{"formula": "amorphous InGaZnO4 of low density (5.24 g/cm³)", "case": "In atom (neighbours O at 2.09, 2.10, 2.15, 2.28, 2.34 and 2.40 Å; nearest metal Zn at 3.17 Å; 2.78 Å from the defect) at interstitial H (charge +1; as a hydroxyl; nearest metals Zn at 2.5 Å, Zn at 2.5 Å, In at 2.8 Å, In at 2.8 Å and Ga at 2.9 Å)", "xc": "r²SCAN ΔSCF", "remark": "not checked against measurements; a learned potential made the glass; includes a lasting rearrangement of the glass; without the cell's charged background, about 0.2 eV higher per unit of positive charge", "core-level In 3d binding-energy shift (relative to its element's mean in the defect-free film) [eV]": 0.26}
{"formula": "c-indium oxide", "case": "Al replacing In, charge 0, on the In site with 6 O at 2.18 Å, atom: In with 6 O at 2.17 to 2.20 Å, 5.1 Å from the defect", "xc": "r²SCAN ΔSCF", "remark": "such values missed their lab check, which had only other elements", "core-level In 3d binding-energy shift (relative to the same site in the perfect crystal) [eV]": 0.04, "core-level In 3d binding-energy shift (relative to the mean over In's sites in the perfect crystal) [eV]": 0.00, "initial-state part of the In 3d shift (relative to the same site in the perfect crystal) [eV]": 0.04, "final-state (screening) part of the In 3d shift (relative to the same site in the perfect crystal) [eV]": 0.00}
{"formula": "amorphous In-Ga-Zn oxide (In:Ga:Zn = 2:1:1)", "case": "In atom (with a share of the trapped electrons; neighbours O at 2.11, 2.20, 2.32 and 2.56 Å; nearest metal In at 2.90 Å; 4.99 Å from the defect) at an O vacancy holding one H (charge -1; as H on metal; the missing O was bonded to 3 In and 1 Zn; nearest metals Zn at 1.9 Å, In at 2.2 Å, In at 2.2 Å, In at 2.8 Å and Zn at 3.5 Å)", "xc": "LAK ΔSCF on r²SCAN geometries", "remark": "not checked against measurements; a learned potential made the glass; it may ionize in a larger cell; metals trap two of the electrons, and in HSE06 such forms are almost never as stable as charge +1; without the cell's charged background, about 0.2 eV higher per unit of positive charge", "core-level In 3d binding-energy shift (relative to its element's mean in the defect-free film) [eV]": -0.34}